Calculated properties

MoN4Ti2Zr (space group P-6m2) / hybrid DFT (HSE06) (remark: doubtful: it includes the strain energy of another functional's geometry) / E_form -1.18 eV/atom
InLa3O (space group P4/mmm) / DFT (r2SCAN) / E_form -1.45 eV/atom
GeSe5Sn4 (space group I4) / PET-OMAD-S (machine-learned potential) / E_form -0.40 eV/atom
AlKS2 (space group P-4m2) / PET-OMAD-S (machine-learned potential) / E_form -1.15 eV/atom
MoN5Nb4 (space group Amm2) / vdW-DF-cx / E_form -1.47 eV/atom
Al4InSb5 (space group I-4) / DFT (LDA) / E_form -0.18 eV/atom
AuHf5 (space group Cmmm) / DFT (r2SCAN) / E_form -0.11 eV/atom
kesterite CdCu2GeS4 (space group I-4) / rev-vdW-DF2 / E_form -0.52 eV/atom
C2Ge3Si (space group Imm2) / DFT (r2SCAN) / E_form 0.81 eV/atom
La2MgOY (space group P4/mmm) / MS-PBEl / E_form -1.19 eV/atom
Sb2Sn2Te5 (space group P-3m1) / r²SCAN+rVV10 / E_form -0.20 eV/atom
P2SSe2 (space group C2/m) / HSE06+D3(BJ) / E_form -0.04 eV/atom